- AgZrRuRh in F-43m: GGA-PBEsol formation enthalpy -0.14 eV atom⁻¹
- SrPbHg$_{2}$O$_{2}$S$_{2}$ in P3m1: rVV10 volume 22.7 Å³/atom
- VZn in P2$_{1}$/m, on the lattice of VCu: HSE06 hybrid DFT density of states within about 0.2 eV of the Fermi energy 0.531 states/eV per atom
- NaInGeF6 in P312: GGA-PBEsol (remark: doubtful: two programs disagree under PBEsol) theoretical lowest direct bandgap 3.724 eV